First-principles data

As_Sn in cubic Ca2Sn (1 in 8) was studied in PBEsol (remark: doubtful: the moment doesn't fit the electron count, so bands are partly filled on this k-mesh), where its net spin magnetization integrated over the cell equals 0.773 μ_B and its maximum spin magnetic moment on a single atom equals 0.020 μ_B.
Within SevenNet-0 (machine-learned potential), Ir_Mg^0 in Mg3Y3IrAgCu (P3, trigonal) (27-atom cell, from the pure elements) is found to have a defect formation energy of -0.7 eV.
A (010)-oriented slab of Cs4RuO4 (about 13 Å thick (on the ordered crystal's own axes)) was studied in AM05, where its maximum spin magnetic moment on a single atom equals 1.332 μ_B.
Within PBEsol, the (110) surface of Ba2Zr3O8 (C2/m) (17.2 Å film) is found to have a conduction band minimum below the vacuum level of 1.4 eV.